Computed values

Crystal; Symmetry; Method; Remark; E_form [eV atom⁻¹]
TiNbSb; I4mm; AM05; doubtful: it includes the strain energy of another functional's geometry; -0.38
Zr2MoAu; P4/mmm; vdW-DF-cx; -; -0.37
RuAsO4; I41md; vdW-DF-C09; doubtful: it includes the strain energy of another functional's geometry; -1.16
MgHg3SeTe3; Cm; AM05; -; -0.33
YIrH6; R-3m; DFT (PBEsol); -; -0.51
RbK2LaCl6; R3; r2SCAN meta-GGA; -; -2.45
TaCoAl; Imma; HSE06 hybrid DFT; -; -0.19
Co3PtSi8; Pm-3m; SOGGA; -; -0.62
Mg2Hf3Cu; P4/mmm; DFT (PBEsol); -; 0.11
CrFeCoPb; F-43m; r2SCAN meta-GGA; -; 0.61
HfRu4Zn2Ge; P4/mmm; AM05; -; -0.29
ZnHgSe2; Cmmm; AM05; -; -0.40